First-principles data

crystal & symmetry & system & functional & remark & result \\
\hline
YIrGa & Pnma & (001) surface, 15.4 Å film & GGA-PBEsol & - & N(E) within ~0.2 eV of E$_F$ 0.658 states/eV per atom \\
C$_2$FeY$_2$ & C2/m & - & r²SCAN & - & N(E) within ~0.2 eV of E$_F$ 0.444 states/eV per atom; spin polarization around the Fermi energy -35.45 %; largest single-site spin moment (m$_{max}$) 1.900 Bohr magnetons \\
As$_2$CuZr$_6$ & P-62m & (10-10) surface plane, 19.2 Å film & HSE & - & N(E) within ~0.2 eV of E$_F$ 0.663 states/eV per atom \\
Hf$_2$NiP & P2$_1$/m & (010) surface plane, 7.1 Å film & HSE & - & N(E) within ~0.2 eV of E$_F$ 0.573 states/eV per atom \\
TaWS3Se & Cm & sheet, 3 layers & rVV10 & - & N(E) within ~0.2 eV of E$_F$ 0.521 states/eV per atom \\
PSb$_2$Y$_3$ & I4/mmm & (001) surface plane, 8.9 Å film & GGA-PBEsol & - & N(E) within ~0.2 eV of E$_F$ 0.188 states/eV per atom \\
In$_5$NiY$_3$ & - & (10-10) slab, about 13 Å thick (on the ordered crystal's own axes) & TASK & - & N(E) within ~0.2 eV of E$_F$ 0.393 states/eV per atom \\
HfNZr$_2$ & Immm & (010) surface plane, 6.6 Å film & r2SCAN+SOC & - & N(E) within ~0.2 eV of E$_F$ 0.728 states/eV per atom \\
Bi$_4$Pt$_2$Rh & - & (001) slab, about 12 Å thick (on the ordered crystal's own axes), with Sb for the outermost Bi & r²SCAN & - & N(E) within ~0.2 eV of E$_F$ 0.536 states/eV per atom \\
Sn$_2$Ta & I4/mcm & (101) surface plane, 6.5 Å film & GGA-PBEsol & doubtful: the cells may differ in a second way, such as a distortion that only some of them made, so their differences needn't come from the stated change & N(E) within ~0.2 eV of E$_F$ 0.703 states/eV per atom \\
Ca$_3$Pd$_2$Sn$_3$ & C2/m & (010) surface plane, 11.5 Å film & r²SCAN & - & N(E) within ~0.2 eV of E$_F$ 0.550 states/eV per atom \\
Y4Ag2ZnAl & R-3m & (10-10) surface, 4.4 Å film & HSE & - & N(E) within ~0.2 eV of E$_F$ 0.745 states/eV per atom \\
AgHfZr & P4/mmm & (110) surface plane, 4.5 Å film & HSE & - & N(E) within ~0.2 eV of E$_F$ 0.943 states/eV per atom \\
Mo2Ru5 & R-3m & - & GGA-PBEsol & - & N(E) within ~0.2 eV of E$_F$ 1.143 states/eV per atom \\
MnPtCuAl & - & (110) film, about 11 Å thick, with Cd for the outermost Al & HISS & - & N(E) within ~0.2 eV of E$_F$ 0.285 states/eV per atom; spin polarization around the Fermi energy -13.04 %; largest single-site spin moment (m$_{max}$) 4.455 Bohr magnetons \\
Al$_4$Cu & R-3m & (10-11) surface plane, 4.9 Å film & r²SCAN & doubtful & N(E) within ~0.2 eV of E$_F$ 0.326 states/eV per atom \\
CaAg2GeSi & I4mm & (100) surface, 4.3 Å film & GGA-PBEsol & - & N(E) within ~0.2 eV of E$_F$ 0.572 states/eV per atom \\
Ni$_5$Pt$_3$ & R3m & (11-20) surface plane, 5.3 Å film & r²SCAN & - & N(E) within ~0.2 eV of E$_F$ 0.779 states/eV per atom; spin polarization around the Fermi energy -46.11 %; largest single-site spin moment (m$_{max}$) 1.233 Bohr magnetons \\
V2S3 & R-3c & - & HSE & - & N(E) within ~0.2 eV of E$_F$ 0.206 states/eV per atom \\
Ga$_3$Y$_4$Zn & Imm2 & (010) surface plane, 8.6 Å film & HSE & - & N(E) within ~0.2 eV of E$_F$ 0.717 states/eV per atom \\
B$_4$W & P6$_3$/mmc & (10-10) surface plane, 5.1 Å film & r2SCAN+SOC & - & N(E) within ~0.2 eV of E$_F$ 0.278 states/eV per atom \\
CrPd$_8$ & I4/mmm & (100) surface plane, 12.3 Å film & HSE & not the ground state & N(E) within ~0.2 eV of E$_F$ 0.544 states/eV per atom; spin polarization around the Fermi energy 58.77 %; largest single-site spin moment (m$_{max}$) 3.578 Bohr magnetons \\
PPd$_2$ & Fm-3m & - & r2SCAN+D3(BJ)-ATM & - & N(E) within ~0.2 eV of E$_F$ 0.627 states/eV per atom; avg. Fermi velocity v$_F$ 6.271 10⁵ m/s \\
Ag$_2$Cu$_7$ & P-31m & (11-20) surface plane, 9.1 Å film & BEEF-vdW & - & N(E) within ~0.2 eV of E$_F$ 0.306 states/eV per atom \\
B$_6$MoZr$_2$ & P6/mmm & - & SG4 & - & N(E) within ~0.2 eV of E$_F$ 0.415 states/eV per atom \\
In$_4$IrRh$_2$ & R-3m & (10-11) surface plane, 11.5 Å film & optB88-vdW & - & N(E) within ~0.2 eV of E$_F$ 0.615 states/eV per atom \\
Ag$_4$Cu & Cmcm & (001) surface plane, 4.0 Å film & SOGGA & doubtful: the k-mesh, or the interpolation on it, may be too coarse & N(E) within ~0.2 eV of E$_F$ 0.385 states/eV per atom \\
LaNi2Al5 & Immm & (010) surface, 10.5 Å film & r²SCAN & - & N(E) within ~0.2 eV of E$_F$ 0.381 states/eV per atom \\
VRu4Ge3 & I4/mmm & (100) surface, 10.6 Å film & GGA-PBEsol & doubtful & N(E) within ~0.2 eV of E$_F$ 0.433 states/eV per atom; spin polarization around the Fermi energy 4.92 % \\
RbAgInCl6 & C2 & (100) surface, 6.9 Å film & GGA-PBEsol & - & N(E) within ~0.2 eV of E$_F$ 0.608 states/eV per atom \\
CoPdTiZr & - & (110) slab, about 8 Å thick (on the ordered crystal's own axes), with Fe for the outermost Co & optB88-vdW & - & N(E) within ~0.2 eV of E$_F$ 0.790 states/eV per atom \\
Ca$_4$Se$_3$ & R-3m & (10-11) surface plane, 7.1 Å film & GGA-PBEsol & doubtful & N(E) within ~0.2 eV of E$_F$ 0.504 states/eV per atom \\